Compound; Case; Method; Zero-point correction to the adsorption energy before reaction [eV]; Zero-point correction to the reaction energy (from the separated reactants to the separated products) [eV]
H-terminated Ge(100)-(2×1) with one H per dimer atom; reaction Ge-H* + MgCp2 → Ge-C5H5* + MgH(C5H5) (ligand's swap with surface hydrogen), 1.28 nm² surface cell; r2SCAN+rVV10; 0.00; -0.06